DFT results

YPaO4 [P4/mmm] (temperature: 300, mass of: Y, mass: 165.0) was studied in Boltzmann equation in r²SCAN, with Y's mass set to 165, where its off-diagonal share of the phonon thermal conductivity at 300 K from r2SCAN Boltzmann transport with one atomic species assigned a different mass equals 4.35 %, its four-phonon scattering fraction for heat-carrying modes at 300 K from the Boltzmann transport equation with r2SCAN and an altered atomic mass for one element equals 3.5 %, its Λ_50 at 300 K (phonon BTE, r2SCAN, mass of one element changed) equals 13.2 nm, its r2SCAN phonon thermal conductivity in the a direction at 300 K from Boltzmann transport theory with one element's mass artificially altered equals 12.28 W/mK, its phonon thermal conductivity along the b axis at T = 300 K from r²SCAN Boltzmann transport calculations with the mass of one atomic species modified equals 12.28 W/mK and its κ_L along c at 300 K (r2SCAN BTE, mass of one atomic species changed) equals 9.97 W/mK.
YWB4 [Pbam] (temperature: 300, mass of: Y, mass: 110.0) was studied in Boltzmann equation in r²SCAN, with Y's mass set to 110, where its off-diagonal share of the phonon thermal conductivity at 300 K from r2SCAN Boltzmann transport with one atomic species assigned a different mass equals 0.56 %, its four-phonon scattering fraction for heat-carrying modes at 300 K from the Boltzmann transport equation with r2SCAN and an altered atomic mass for one element equals 2.4 %, its Λ_50 at 300 K (phonon BTE, r2SCAN, mass of one element changed) equals 253.8 nm, its r2SCAN phonon thermal conductivity in the a direction at 300 K from Boltzmann transport theory with one element's mass artificially altered equals 40.56 W/mK, its phonon thermal conductivity along the b axis at T = 300 K from r²SCAN Boltzmann transport calculations with the mass of one atomic species modified equals 34.87 W/mK and its κ_L along c at 300 K (r2SCAN BTE, mass of one atomic species changed) equals 56.83 W/mK.
ZnInAlAs2Se [Cm] (temperature: 300, mass of: Al, mass: 69.7) was studied in Boltzmann equation in r²SCAN, with Al's mass set to 69.7, where its off-diagonal share of the phonon thermal conductivity at 300 K from r2SCAN Boltzmann transport with one atomic species assigned a different mass equals 0.67 %, its four-phonon scattering fraction for heat-carrying modes at 300 K from the Boltzmann transport equation with r2SCAN and an altered atomic mass for one element equals 9.7 %, its Λ_50 at 300 K (phonon BTE, r2SCAN, mass of one element changed) equals 162.3 nm, its r2SCAN phonon thermal conductivity in the a direction at 300 K from Boltzmann transport theory with one element's mass artificially altered equals 11.29 W/mK, its phonon thermal conductivity along the b axis at T = 300 K from r²SCAN Boltzmann transport calculations with the mass of one atomic species modified equals 11.70 W/mK and its κ_L along c at 300 K (r2SCAN BTE, mass of one atomic species changed) equals 9.41 W/mK.
ordered Mg0.5Hg0.5SnP2 [I-4] (temperature: 300, mass of: Hg, mass: 24.3) was studied in Boltzmann equation in r²SCAN+rVV10, with Hg's mass set to 24.3, where its off-diagonal share of the phonon thermal conductivity at 300 K from r2SCAN Boltzmann transport with one atomic species assigned a different mass equals 1.06 %, its four-phonon scattering fraction for heat-carrying modes at 300 K from the Boltzmann transport equation with r2SCAN and an altered atomic mass for one element equals 16.4 %, its Λ_50 at 300 K (phonon BTE, r2SCAN, mass of one element changed) equals 194.0 nm, its r2SCAN phonon thermal conductivity in the a direction at 300 K from Boltzmann transport theory with one element's mass artificially altered equals 11.10 W/mK, its phonon thermal conductivity along the b axis at T = 300 K from r²SCAN Boltzmann transport calculations with the mass of one atomic species modified equals 11.10 W/mK and its κ_L along c at 300 K (r2SCAN BTE, mass of one atomic species changed) equals 11.33 W/mK.
PtGa2O5 [C2/m] (temperature: 300, mass of: Pt, mass: 70.0) was studied in Boltzmann equation in r²SCAN, with Pt's mass set to 70, where its off-diagonal share of the phonon thermal conductivity at 300 K from r2SCAN Boltzmann transport with one atomic species assigned a different mass equals 1.88 %, its four-phonon scattering fraction for heat-carrying modes at 300 K from the Boltzmann transport equation with r2SCAN and an altered atomic mass for one element equals 5.1 %, its Λ_50 at 300 K (phonon BTE, r2SCAN, mass of one element changed) equals 60.5 nm, its r2SCAN phonon thermal conductivity in the a direction at 300 K from Boltzmann transport theory with one element's mass artificially altered equals 8.13 W/mK, its phonon thermal conductivity along the b axis at T = 300 K from r²SCAN Boltzmann transport calculations with the mass of one atomic species modified equals 27.60 W/mK and its κ_L along c at 300 K (r2SCAN BTE, mass of one atomic species changed) equals 13.81 W/mK.
Within Boltzmann equation in r²SCAN+rVV10, with K's mass set to 204.4, KTlIn2Te4 [I422] (temperature: 300, mass of: K, mass: 204.4) is found to have an off-diagonal share of the phonon thermal conductivity at 300 K from r2SCAN Boltzmann transport with one atomic species assigned a different mass of 10.96 %, a four-phonon scattering fraction for heat-carrying modes at 300 K from the Boltzmann transport equation with r2SCAN and an altered atomic mass for one element of 21.9 %, a Λ_50 at 300 K (phonon BTE, r2SCAN, mass of one element changed) of 5.9 nm, a r2SCAN phonon thermal conductivity in the a direction at 300 K from Boltzmann transport theory with one element's mass artificially altered of 0.35 W/mK, a phonon thermal conductivity along the b axis at T = 300 K from r²SCAN Boltzmann transport calculations with the mass of one atomic species modified of 0.35 W/mK and a κ_L along c at 300 K (r2SCAN BTE, mass of one atomic species changed) of 1.06 W/mK.
Within Boltzmann equation in r²SCAN, with Ga's mass set to 27, ordered Ga0.5Al0.5F3 [R-3] (temperature: 300, grain: 20, mass of: Ga, mass: 27.0) is found to have an off-diagonal share of the phonon thermal conductivity at 300 K from r2SCAN Boltzmann transport with one atomic species assigned a different mass of 2.97 %, a four-phonon scattering fraction for heat-carrying modes at 300 K from the Boltzmann transport equation with r2SCAN and an altered atomic mass for one element of 7.7 %, a Λ_50 at 300 K (phonon BTE, r2SCAN, mass of one element changed) of 16.1 nm, a r2SCAN phonon thermal conductivity in the a direction at 300 K from Boltzmann transport theory with one element's mass artificially altered of 12.79 W/mK, a phonon thermal conductivity along the b axis at T = 300 K from r²SCAN Boltzmann transport calculations with the mass of one atomic species modified of 12.79 W/mK and a κ_L along c at 300 K (r2SCAN BTE, mass of one atomic species changed) of 18.64 W/mK.
Within Boltzmann equation in r²SCAN+rVV10, with P's mass set to 74.9, SrThAsP [R3m] (temperature: 300, grain: 50, mass of: P, mass: 74.9) is found to have an off-diagonal share of the phonon thermal conductivity at 300 K from r2SCAN Boltzmann transport with one atomic species assigned a different mass of 0.56 %, a four-phonon scattering fraction for heat-carrying modes at 300 K from the Boltzmann transport equation with r2SCAN and an altered atomic mass for one element of 8.9 %, a Λ_50 at 300 K (phonon BTE, r2SCAN, mass of one element changed) of 37.7 nm, a r2SCAN phonon thermal conductivity in the a direction at 300 K from Boltzmann transport theory with one element's mass artificially altered of 9.91 W/mK, a phonon thermal conductivity along the b axis at T = 300 K from r²SCAN Boltzmann transport calculations with the mass of one atomic species modified of 9.91 W/mK and a κ_L along c at 300 K (r2SCAN BTE, mass of one atomic species changed) of 6.00 W/mK.
Within Boltzmann equation in r²SCAN, with Hg's mass set to 67, Cu3Hg2Ga3Ge4Te16 [P-4] (temperature: 300, mass of: Hg, mass: 67.0) is found to have an off-diagonal share of the phonon thermal conductivity at 300 K from r2SCAN Boltzmann transport with one atomic species assigned a different mass of 4.97 %, a four-phonon scattering fraction for heat-carrying modes at 300 K from the Boltzmann transport equation with r2SCAN and an altered atomic mass for one element of 13.0 %, a Λ_50 at 300 K (phonon BTE, r2SCAN, mass of one element changed) of 73.2 nm, a r2SCAN phonon thermal conductivity in the a direction at 300 K from Boltzmann transport theory with one element's mass artificially altered of 1.91 W/mK, a phonon thermal conductivity along the b axis at T = 300 K from r²SCAN Boltzmann transport calculations with the mass of one atomic species modified of 1.91 W/mK and a κ_L along c at 300 K (r2SCAN BTE, mass of one atomic species changed) of 2.59 W/mK.
AlAsO4 [Cmmm] (temperature: 300, grain: 20, mass of: As, mass: 27.0) was studied in Boltzmann equation in r²SCAN, with As's mass set to 27, where its off-diagonal share of the phonon thermal conductivity at 300 K from r2SCAN Boltzmann transport with one atomic species assigned a different mass equals 0.57 %, its four-phonon scattering fraction for heat-carrying modes at 300 K from the Boltzmann transport equation with r2SCAN and an altered atomic mass for one element equals 4.2 %, its Λ_50 at 300 K (phonon BTE, r2SCAN, mass of one element changed) equals 48.3 nm, its r2SCAN phonon thermal conductivity in the a direction at 300 K from Boltzmann transport theory with one element's mass artificially altered equals 65.65 W/mK, its phonon thermal conductivity along the b axis at T = 300 K from r²SCAN Boltzmann transport calculations with the mass of one atomic species modified equals 32.31 W/mK and its κ_L along c at 300 K (r2SCAN BTE, mass of one atomic species changed) equals 84.92 W/mK.
Within Boltzmann equation in r²SCAN, with Te's mass set to 79, AgCuAl2Te4 [I-42m] (temperature: 300, mass of: Te, mass: 79.0) is found to have an off-diagonal share of the phonon thermal conductivity at 300 K from r2SCAN Boltzmann transport with one atomic species assigned a different mass of 2.00 %, a four-phonon scattering fraction for heat-carrying modes at 300 K from the Boltzmann transport equation with r2SCAN and an altered atomic mass for one element of 19.0 %, a Λ_50 at 300 K (phonon BTE, r2SCAN, mass of one element changed) of 86.0 nm, a r2SCAN phonon thermal conductivity in the a direction at 300 K from Boltzmann transport theory with one element's mass artificially altered of 4.05 W/mK, a phonon thermal conductivity along the b axis at T = 300 K from r²SCAN Boltzmann transport calculations with the mass of one atomic species modified of 4.05 W/mK and a κ_L along c at 300 K (r2SCAN BTE, mass of one atomic species changed) of 2.87 W/mK.
ordered BiOI0.5Cl0.5 [Pmma] (temperature: 300, mass of: Cl, mass: 126.9) was studied in Boltzmann equation in r²SCAN+rVV10, with Cl's mass set to 126.9, where its off-diagonal share of the phonon thermal conductivity at 300 K from r2SCAN Boltzmann transport with one atomic species assigned a different mass equals 6.00 %, its four-phonon scattering fraction for heat-carrying modes at 300 K from the Boltzmann transport equation with r2SCAN and an altered atomic mass for one element equals 15.0 %, its Λ_50 at 300 K (phonon BTE, r2SCAN, mass of one element changed) equals 28.0 nm, its r2SCAN phonon thermal conductivity in the a direction at 300 K from Boltzmann transport theory with one element's mass artificially altered equals 3.97 W/mK, its phonon thermal conductivity along the b axis at T = 300 K from r²SCAN Boltzmann transport calculations with the mass of one atomic species modified equals 3.83 W/mK and its κ_L along c at 300 K (r2SCAN BTE, mass of one atomic species changed) equals 0.38 W/mK.
Within Boltzmann equation in r²SCAN, with Pt's mass set to 103, post-perovskite CaPtO3 (temperature: 300, mass of: Pt, mass: 103.0) is found to have an off-diagonal share of the phonon thermal conductivity at 300 K from r2SCAN Boltzmann transport with one atomic species assigned a different mass of 0.86 %, a four-phonon scattering fraction for heat-carrying modes at 300 K from the Boltzmann transport equation with r2SCAN and an altered atomic mass for one element of 5.6 %, a Λ_50 at 300 K (phonon BTE, r2SCAN, mass of one element changed) of 38.4 nm, a r2SCAN phonon thermal conductivity in the a direction at 300 K from Boltzmann transport theory with one element's mass artificially altered of 45.03 W/mK, a phonon thermal conductivity along the b axis at T = 300 K from r²SCAN Boltzmann transport calculations with the mass of one atomic species modified of 13.21 W/mK and a κ_L along c at 300 K (r2SCAN BTE, mass of one atomic species changed) of 22.08 W/mK.
Mg2BeSi3P6 [I-42d] (temperature: 300, mass of: Be, mass: 24.3) was studied in Boltzmann equation in r²SCAN, with Be's mass set to 24.3, where its off-diagonal share of the phonon thermal conductivity at 300 K from r2SCAN Boltzmann transport with one atomic species assigned a different mass equals 2.85 %, its four-phonon scattering fraction for heat-carrying modes at 300 K from the Boltzmann transport equation with r2SCAN and an altered atomic mass for one element equals 5.7 %, its Λ_50 at 300 K (phonon BTE, r2SCAN, mass of one element changed) equals 151.8 nm, its r2SCAN phonon thermal conductivity in the a direction at 300 K from Boltzmann transport theory with one element's mass artificially altered equals 19.00 W/mK, its phonon thermal conductivity along the b axis at T = 300 K from r²SCAN Boltzmann transport calculations with the mass of one atomic species modified equals 19.00 W/mK and its κ_L along c at 300 K (r2SCAN BTE, mass of one atomic species changed) equals 16.86 W/mK.
Ag2ZnSnTe4 [I-4] (temperature: 300, mass of: Sn, mass: 28.0) was studied in Boltzmann equation in r²SCAN, with Sn's mass set to 28, where its off-diagonal share of the phonon thermal conductivity at 300 K from r2SCAN Boltzmann transport with one atomic species assigned a different mass equals 5.21 %, its four-phonon scattering fraction for heat-carrying modes at 300 K from the Boltzmann transport equation with r2SCAN and an altered atomic mass for one element equals 25.7 %, its Λ_50 at 300 K (phonon BTE, r2SCAN, mass of one element changed) equals 92.7 nm, its r2SCAN phonon thermal conductivity in the a direction at 300 K from Boltzmann transport theory with one element's mass artificially altered equals 1.53 W/mK, its phonon thermal conductivity along the b axis at T = 300 K from r²SCAN Boltzmann transport calculations with the mass of one atomic species modified equals 1.53 W/mK and its κ_L along c at 300 K (r2SCAN BTE, mass of one atomic species changed) equals 1.64 W/mK.
Within Boltzmann equation in r²SCAN, with Co's mass set to 27, spinel MgCo2O4 (temperature: 300, mass of: Co, mass: 27.0) is found to have an off-diagonal share of the phonon thermal conductivity at 300 K from r2SCAN Boltzmann transport with one atomic species assigned a different mass of 2.19 %, a four-phonon scattering fraction for heat-carrying modes at 300 K from the Boltzmann transport equation with r2SCAN and an altered atomic mass for one element of 2.0 %, a Λ_50 at 300 K (phonon BTE, r2SCAN, mass of one element changed) of 137.7 nm, a r2SCAN phonon thermal conductivity in the a direction at 300 K from Boltzmann transport theory with one element's mass artificially altered of 60.72 W/mK, a phonon thermal conductivity along the b axis at T = 300 K from r²SCAN Boltzmann transport calculations with the mass of one atomic species modified of 60.72 W/mK and a κ_L along c at 300 K (r2SCAN BTE, mass of one atomic species changed) of 60.72 W/mK.